{"compound": "RbLi₂InCl₆ (11-20)", "space_group": "R-3", "system": "d_slab = 6.4 Å", "method": "HSE06 hybrid DFT", "nearest-neighbor distance averaged over all atoms [Å]": 2.478, "separation of the film's two opposite outermost atomic planes [Å]": 5.220, "shortest interatomic contact [Å]": 2.267}
{"compound": "Li₂NiIn (110)", "space_group": "F-43m", "system": "d_slab = 8.7 Å", "method": "r2SCAN meta-GGA", "nearest-neighbor distance averaged over all atoms [Å]": 2.565, "separation of the film's two opposite outermost atomic planes [Å]": 6.796, "shortest interatomic contact [Å]": 2.426}
{"compound": "Ir₂O₂F₃ (110)", "space_group": "C2/c", "system": "d_slab = 8.7 Å", "method": "r2SCAN meta-GGA", "nearest-neighbor distance averaged over all atoms [Å]": 1.948, "separation of the film's two opposite outermost atomic planes [Å]": 8.009, "shortest interatomic contact [Å]": 1.794}
{"compound": "EuAu2Ge2", "space_group": "I4/mmm", "system": "(100) surface, 4.4 Å film", "method": "DFT (PBEsol)", "nearest-neighbor distance averaged over all atoms [Å]": 2.684, "separation of the film's two opposite outermost atomic planes [Å]": 2.545, "shortest interatomic contact [Å]": 2.563}
{"compound": "cesium copper tribromide (100)", "space_group": "I4/mmm", "system": "d_slab = 7.3 Å", "method": "r2SCAN meta-GGA", "nearest-neighbor distance averaged over all atoms [Å]": 2.614, "separation of the film's two opposite outermost atomic planes [Å]": 6.945, "shortest interatomic contact [Å]": 2.290}
{"compound": "Sr₂Ag₂Ge (100)", "space_group": "C2/c", "system": "d_slab = 9.8 Å", "method": "r2SCAN meta-GGA", "nearest-neighbor distance averaged over all atoms [Å]": 2.914, "separation of the film's two opposite outermost atomic planes [Å]": 8.121, "shortest interatomic contact [Å]": 2.710}
{"compound": "BiSb₅Se₆Te₃", "space_group": "Cm", "system": "two-dimensional crystal, layer count 1", "method": "r²SCAN+D3(BJ)", "nearest-neighbor distance averaged over all atoms [Å]": 2.860, "out-of-plane distance between the outermost atoms [Å]": 7.199, "lattice constant a [Å]": 4.112, "lattice parameter b [Å]": 21.41}
{"compound": "HfTiSnS₆", "space_group": "Cm", "system": "two-dimensional crystal, 3-layer slab", "method": "r²SCAN+D3(BJ)", "nearest-neighbor distance averaged over all atoms [Å]": 2.468, "out-of-plane distance between the outermost atoms [Å]": 14.77, "avg. interlayer spacing [Å]": 5.878}
{"compound": "Ba₈Sr₆Ir (0001)", "space_group": "R-3", "system": "d_slab = 14.1 Å", "method": "r2SCAN meta-GGA", "nearest-neighbor distance averaged over all atoms [Å]": 3.708, "separation of the film's two opposite outermost atomic planes [Å]": 10.73, "shortest interatomic contact [Å]": 2.992}
{"compound": "CrRh₂", "system": "(010) thin film, t_film ≈ 14 Å, surface ∥ parent {10-10}_hex, Ir replacing the outermost Rh", "method": "DFT (PBEsol)", "nearest-neighbor distance averaged over all atoms [Å]": 2.600, "out-of-plane distance between the outermost atoms [Å]": 12.14, "minimum distance d_min from a substitution site to any atom in the rest of the slab [Å]": 2.611}
{"compound": "TaPtSe₅", "space_group": "Cmcm", "system": "two-dimensional crystal, 2-layer slab", "method": "r²SCAN+D3(BJ)", "nearest-neighbor distance averaged over all atoms [Å]": 2.528, "out-of-plane distance between the outermost atoms [Å]": 10.34, "avg. interlayer spacing [Å]": 6.308}
{"compound": "ErSeO₃Cl (010)", "space_group": "Pnma", "system": "d_slab = 10.4 Å", "method": "DFT (PBEsol)", "nearest-neighbor distance averaged over all atoms [Å]": 1.952, "separation of the film's two opposite outermost atomic planes [Å]": 9.427, "shortest interatomic contact [Å]": 1.680}
{"compound": "MgZrRh (100)", "space_group": "P4/nmm", "system": "d_slab = 16.2 Å", "method": "r2SCAN meta-GGA", "nearest-neighbor distance averaged over all atoms [Å]": 2.724, "separation of the film's two opposite outermost atomic planes [Å]": 15.00, "shortest interatomic contact [Å]": 2.583}
{"compound": "Mn3Ge", "space_group": "Pm-3m", "system": "(311) surface, 4.3 Å film", "method": "DFT (PBEsol)", "remark": "doubtful", "nearest-neighbor distance averaged over all atoms [Å]": 2.344, "separation of the film's two opposite outermost atomic planes [Å]": 3.459, "shortest interatomic contact [Å]": 2.222}
{"compound": "AuAsTe (001)", "space_group": "C2/m", "system": "d_slab = 19.7 Å", "method": "r2SCAN meta-GGA", "nearest-neighbor distance averaged over all atoms [Å]": 2.555, "separation of the film's two opposite outermost atomic planes [Å]": 18.42, "shortest interatomic contact [Å]": 2.475}
{"compound": "SrAg₂In₅", "system": "(010) thin film, about 12 Å thick, orientation given in the ordered crystal's axes, with gallium in place of the outermost indium", "method": "DFT (PBEsol)", "nearest-neighbor distance averaged over all atoms [Å]": 2.826, "out-of-plane distance between the outermost atoms [Å]": 10.76, "minimum distance d_min from a substitution site to any atom in the rest of the slab [Å]": 2.652}